First-principles data

hydroxylated alpha-Al2O3 (0001) carrying 15.3 × 10¹⁴ bridging OH/cm², band of the symmetric Mo-Cl stretch of Cl bonded to Mo (mixed with the motion of the slab's own bonds; one mode per cell) at the reacting site before the step O-MoCl4* + H2O → O-MoCl3(OH)* + HCl (earlier: MoCl5 binds at O-H and loses Cl as HCl), 1.4 nm² cell by GGA-PBEsol → average length of the stretching bonds 2.319 angstrom
CH2CH(CH)O(ads) on Ir(100) by rev-vdW-DF2 → minimum adsorbate–surface C–Ir distance 2.02 angstrom, minimum adsorbate–surface O–Ir distance 2.04 angstrom, maximum C–H bond distance in the adsorbate 1.11 angstrom, d(C–C) in the adsorbate 1.52 angstrom, internal C-O bond length of the adsorbate 1.48 angstrom
bare (101) surface of anatase TiO2, surface Ti atom (bonded to 5 O, and to Cl of the adsorbate; 0.8 Å below the adsorbate-free surface's top heavy atom; one of 3 alike) beside intact adsorbed ZrCl4, coverage 0.86 per nm² by r2SCAN on r2SCAN+rVV10 geometries (remark: less sure, as electrons probably drifted into a level that the hole pulls down) → Bader charge of Ti with the core hole (hole charge included) 2.05 e
Ti2N in P42/mnm, tetragonal, interstitial He, most stable site with zero-point energy, He next to 4 Ti and 4 N, He taken from He gas by r²SCAN (remark: not checked against measurements) → heat of solution with zero-point correction 3.20 eV
added calcium atom in borosilicate glass with B:Si = 4:15, charge +2, Fermi level at mid-gap, mean over cells' lowest sites by DD-PBE0 on r2SCAN geometries (remark: not checked against measurements; the glass is a bond-switching model) → solution energy relative to an isolated Ca atom -4.58 eV
CHCHCC/Ni2Al3(10-11) (Al-terminated) by rev-vdW-DF2 → Bader charge on the adsorbate (net) -3.83 e, ΔΦ upon adsorption (1 adsorbate per 1.21 nm²) 0.22 eV, maximum harmonic vibrational wavenumber of the adsorbate 2962 cm^-1
wz-GaN:Zn,Sn with 8.33% Zn and 8.33% Sn as percentages of all cation sites, stress-free, one quasi-random Ga40Zn4Sn4N48 cell, lowest unconstrained path found for polarization reversal in 48 formula units by DFT-LDA (remark: not checked against measurements) → ferroelectric switching barrier 115.2 meV per formula unit
P-4m2 Si3Ge with 7.5×10²⁰ Mn atoms/cm³ occupying 2.08% of the Si positions, ordered alloy, periodic array of neutral dopants, site beside 2 Si and 2 Ge, at the undoped r2SCAN lattice, site symmetry mm2, no spin-orbit coupling by r²SCAN (remark: not checked against measurements; another form is close in energy, and other methods may prefer it; its carriers are neither clearly free nor bound) → energy of the conduction valley at 0.33 along Γ→Z above the CBM, undoped host 0.189 eV
γ-InSe in space group R3m with Cd on 2% of its In sites, N(Cd) = 3.4×10²⁰ cm⁻³, bulk layered crystal, periodic array of neutral dopants, site beside 3 Se and 1 In (in its layer's upper half, along z), at the undoped r2SCAN+rVV10 lattice, site symmetry 3m, no spin-orbit coupling by r2SCAN on r2SCAN+rVV10 geometries (remark: not checked against measurements; another form is close in energy, and other methods may prefer it) → number of free holes per dopant atom 1
4H-SiC, complex of Cl on the C site and interstitial F, 4H polytype, charge -1, spin 1/2, on the hexagonal site of C, about C1 symmetry, nucleus: Si with 3 C at 1.83 to 1.84 Å, 1 Cl at 2.53 Å and 2 Si at 2.64 Å, with the most spin by PBEsol on HSE06 geometries → net unpaired spin inside the atomic Voronoi polyhedron 0.223 electrons
H2PO4⁻-induced rupture of the Si–O linkage of Si(OH)F2-OH in aqueous medium, 3 further explicit waters, etchant at 1 mol/L, associative path by ωB97M-V/SMD//B3LYP-D4 (remark: this method missed its lab check) → free energy of the pre-reaction complex with respect to the isolated reactants at 25 °C -10.3 kJ/mol, G_rel of the 1st TS (forming Si–O bond, 25 °C, zero at separated reactants) 6.7 kJ/mol, G_rel of the 1st intermediate (adduct, T = 25 °C, referenced to separated reactants) -6.1 kJ/mol, G_rel of the 2nd TS (H transfer, 25 °C, reference: reactants at infinite separation) 20.5 kJ/mol, Gibbs free energy of the second intermediate (adduct) relative to the separated reactants at 25 °C 18.3 kJ/mol, relative Gibbs energy of TS3 (Si-O scission, 25 °C, separated reactants = 0) 26.7 kJ/mol
H2O2/F⁻ oxidation of the Si-Si bond in the silicon cluster model SiH2F-SiH3, in water, 3 further explicit waters, etchant at 1 mol/L, its parts already together, multistep oxidation by DLPNO-CCSD(T)/CBS//B3LYP-D4 plus ωB97M-V/SMD solvation (remark: this method missed its lab check) → activation free energy at 25 °C (largest rise from the reactants or any earlier minimum, on or off the pathway) 44.6 kJ/mol, log10 of the Eyring rate constant per bond (s⁻¹) at 25 °C and 1 M preassociated etchant 5.0
amorphous indium gallium zinc oxide with an atomic ratio of In:Ga:Zn = 3:2:1, O atom (neighbours Ga at 1.84 Å (which has 4 O), Zn at 2.11 Å (5 O), In at 2.18 Å (6 O), In at 2.20 Å (6 O)), defect-free, quenched sample 5, 1 eV broadening, energy scale calibrated to ZnO's measured peak by r2SCAN with a full core hole (remark: not checked against measurements; a learned potential made the glass) → σ_peak (O K-edge absorption, 1st of 2 peaks) 1.14 Mb, O K-edge XAS intensity at the top of peak 2 of 2 (as a cross section) 0.59 Mb
a-InGaZnO4 cooled at a rate of 270 × 10¹² K/s, In atom (neighbours O at 2.04, 2.06, 2.10, 2.11 and 2.31 Å; nearest metal Zn at 2.94 Å; 7.41 Å from the defect) at an O vacancy holding one H (charge 0; as H on metal; the missing O was bonded to 2 In and 2 Zn; nearest metals Zn at 1.7 Å, Zn at 1.8 Å, Ga at 2.7 Å, In at 2.7 Å and Ga at 3.3 Å) by HSE06 on r2SCAN geometries (remark: a learned potential made the glass; it may ionize in a larger cell; this form is never the stable one in HSE06) → local s spin magnetization inside the PAW sphere 0.002 electrons, atomic p spin population (PAW sphere) 0.001 electrons, spin-up minus spin-down d occupation in the atom's PAW sphere 0.000 electrons
CH3CH2I(ads) → CH2CH2I(ads) + H(ads) on Rh(111) at a F precoverage of 9.9 nm⁻², 1.01 nm² cell by rev-vdW-DF2 (remark: not checked against measurements) → reaction energy with each species adsorbed separately 0.52 eV
gas-phase dissociative ionization e⁻ + ZnH(NHtBu) → ZnH⁺ + NHtBu + 2 e⁻ by CCSD(T)//ωB97X-D3(BJ) (remark: not checked against measurements) → thermochemical threshold E_th(0 K) 11.42 eV